{"formula": "monoclinic ZnHg2CdS4", "sg": "Cm, No. 8", "case": "(010) surface plane, slab thickness = 8.2 Å", "xc": "DFT-PBE", "conduction band minimum below the vacuum level [eV]": 4.60}
{"formula": "Cu2InAl3", "sg": "Fmm2", "case": "(110) surface, 8.6 Å film", "xc": "WC", "remark": "doubtful", "electronic DOS in a window of about ±0.2 eV centered on the Fermi energy [states/eV per atom]": 0.311}
{"formula": "wurtzite CdSe", "case": "(10-10) surface plane, slab thickness = 14.9 Å", "xc": "DFT-PBEsol", "conduction band minimum below the vacuum level [eV]": 4.68, "lab value": "CdSe (P63mc): electron affinity = 4.95 eV (approximate value)"}
{"formula": "VPtSSe3", "sg": "Pm", "case": "sheet, 2 layers", "xc": "DFT (LDA)", "remark": "doubtful", "work function Φ [eV]": 4.90}